Computed values

crystal & system & method & remark & energy barrier to migrate 10 Å from the most stable site [eV] \\
\hline
interstitial Be solute atom in hydrogen-containing amorphous silicon nitride (SiN:H, 20% H) & charge 0, mean over cells & HSE06 on r2SCAN geometries & not checked against measurements; the glass is a bond-switching model; a lower path may be missing; may be too low, as a lower state was found; the guest binds to a flaw of the glass in some cells & 3.05 \\
single Rh impurity in organosilicate low-k glass (SiCOH) with one methyl group for each three Si & charge 0, mean over cells & DD-PBE0 on r2SCAN geometries & not checked against measurements; the glass is a bond-switching model & 1.23 \\
amorphous Zr$_2$Al$_2$O$_7$ with one added Ni atom & charge +2, mean over cells & DD-PBE0 on r2SCAN geometries & not checked against measurements; a learned potential made the glass & 2.71 \\
amorphous GeO$_2$ with one added Ni atom & charge 0, mean over cells & r2SCAN+rVV10 on r2SCAN geometries & not checked against measurements; a learned potential made the glass; charge or spin leaves the guest in some cells; an electronic state is unsure & 2.39 \\
an extra Rh atom in amorphous Al3O3N & charge 0, mean over cells & PBEsol on r2SCAN geometries & not checked against measurements; a learned potential made the glass & 1.77 \\
amorphous La$_2$O$_3$ with one added In atom & charge +1, mean over cells & r2SCAN+rVV10 on r2SCAN geometries & not checked against measurements; a learned potential made the glass; a lower path may be missing; the glass settles at the lowest site, which raises the barrier & 3.47 \\
amorphous Ga$_2$O$_3$ with one added Ir atom & charge +2, mean over cells & DD-PBE0 on r2SCAN geometries & not checked against measurements; a learned potential made the glass; charge or spin leaves the guest in some cells; an electronic state is unsure; a lower path may be missing; the glass settles at the lowest site, which raises the barrier & 4.16 \\
an extra Ag atom in phosphosilicate glass with one P to eight Si & charge +1, mean over cells & HSE06 on r2SCAN geometries & not checked against measurements; the glass is a bond-switching model & 1.05 \\
an extra Ta atom in amorphous Al2O3 & charge 0, mean over cells & r2SCAN & not checked against measurements; a learned potential made the glass; a lower path may be missing & 4.76 \\
one Ag interstitial in organosilicate glass (SiCOH) with one CH3 per Si & charge 0, mean over cells & PBEsol on r2SCAN geometries & not checked against measurements; the glass is a bond-switching model & 0.34 \\
extra Rh atom in H-free amorphous silicon oxycarbide with 9% C & charge 0, mean over cells & r2SCAN+rVV10 on r2SCAN geometries & not checked against measurements; the glass is a bond-switching model & 2.29 \\
amorphous La$_2$Si$_2$O$_7$ with one added Mo atom & charge +4, mean over cells & r2SCAN & not checked against measurements; a learned potential made the glass; a saddle is unconfirmed; a lower path may be missing & 6.00 \\
an extra Co atom in amorphous Zn2SiO4 & charge +2, mean over cells & r2SCAN+rVV10 on r2SCAN geometries & not checked against measurements; a learned potential made the glass & 1.83 \\
amorphous AlN with one added Ti atom & charge +1, mean over cells & r2SCAN & not checked against measurements; a learned potential made the glass; charge or spin leaves the guest in some cells; a lower path may be missing & 3.63 \\
one excess Ag atom in amorphous Si-rich silicon nitride (SiN) hydrogenated to 13 at.% H & charge 0, mean over cells & DD-PBE0 on r2SCAN geometries & not checked against measurements; the glass is a bond-switching model; the guest binds to a flaw of the glass in some cells; a lower path may be missing & 1.66 \\
amorphous Al$_2$O$_3$ with one added Fe atom & charge +2, mean over cells & HSE06 on r2SCAN geometries & not checked against measurements; a learned potential made the glass; the glass settles at the lowest site, which raises the barrier & 2.83 \\
added W atom in organosilicate glass (SiCOH), methyl-to-silicon ratio 2:3 & charge 0, mean over cells & PBEsol on r2SCAN geometries & not checked against measurements; the glass is a bond-switching model; an electronic state is unsure; a saddle is unconfirmed; a lower path may be missing; charge or spin leaves the guest in some cells & 5.41 \\
isolated Ir atom dissolved interstitially in a-C:H (H atomic fraction 36%) & charge 0, mean over cells & r2SCAN & not checked against measurements; the glass is a bond-switching model; charge or spin leaves the guest in some cells; a saddle is unconfirmed; a lower path may be missing & 3.40 \\
densified a-SiO$_2$ with one extra Co atom & charge 0, mean over cells & DD-PBE0 on r2SCAN geometries & not checked against measurements; the glass is a bond-switching model; an electronic state is unsure & 2.33 \\
amorphous TiSi$_2$O$_6$ with one added Mo atom & charge +2, mean over cells & r2SCAN+rVV10 on r2SCAN geometries & not checked against measurements; a learned potential made the glass & 2.44 \\
extra Ni atom in hydrogenated amorphous silicon carbide (SiC:H) with 42% H & charge 0, mean over cells & r2SCAN+rVV10 on r2SCAN geometries & not checked against measurements; the glass is a bond-switching model & 1.94 \\
densified a-SiO$_2$ with one extra In atom & charge +1, mean over cells & r2SCAN & not checked against measurements; the glass is a bond-switching model & 2.36 \\
amorphous CaMgSi$_2$O$_6$ with one added Mo atom & charge +3, mean over cells & DD-PBE0 on r2SCAN geometries & not checked against measurements; a learned potential made the glass; a lower path may be missing & 4.52 \\
an extra Cs atom in amorphous Si2N2O & charge +1, mean over cells & PBEsol on r2SCAN geometries & not checked against measurements; a learned potential made the glass; the guest binds to a flaw of the glass in some cells; the glass settles at the lowest site, which raises the barrier; a lower path may be missing & 6.86 \\
an extra Co atom in amorphous ZrO2 & charge +2, mean over cells & DD-PBE0 on r2SCAN geometries & not checked against measurements; a learned potential made the glass; a lower path may be missing & 2.90 \\
amorphous HfSiO$_4$ with one added Ti atom & charge 0, mean over cells & HSE06 on r2SCAN geometries & not checked against measurements; a learned potential made the glass; charge or spin leaves the guest in some cells & 2.23 \\